monoclinic AuCa₆Ga (P2₁/m, no. 11), gap: HSE06, wavelength: 248, period: 100, width: 30, height: 150
functional: r²SCAN, with independent particles
Re(ñ) of the film at 248 nm: 1.62
thin-film extinction coefficient (k) at λ = 248 nm: 1.14

monoclinic AsFe₄Ge₃ (Pm, no. 6), gap: HSE06, wavelength: 248, period: 100, width: 30, height: 150
functional: r²SCAN, with independent particles
Re(ñ) of the film at 248 nm: 2.52
thin-film extinction coefficient (k) at λ = 248 nm: 2.79